Calculated properties

According to vdW-DF-cx, monoclinic scandium indium nitride (Sc5In2N7) (C2/m, monoclinic) (C2/m configuration, 48% heteroatomic pairs) has a total energy minus that of the C2/m configuration in which 38% of pairs are unlike of 7.133 meV/atom.